Compound  System  Functional  Remark  Result
loss of one O atom from adsorbed MoO2Cl2 to the Mo(110) surface, leaving MoOCl2* and O*, at a chlorine precoverage of 5.3 atoms per nm²  1.12 nm² cell  RPBE//rev-vdW-DF2  the layer rearranges into a higher form than its reference, and a lower one may exist  TS energy vs. gas-phase reactant -1.25 eV; transition-state energy relative to that on the clean surface, both referenced to the gas phase 1.56 eV
Zn(C2H5)Cl* dissociation into ZnCl* and C2H5* on Ru(0001)  -  RPBE//rev-vdW-DF2  only an estimate, as no saddle converged; a reactant or product has no intact minimum  TS energy vs. gas-phase reactant 0.24 eV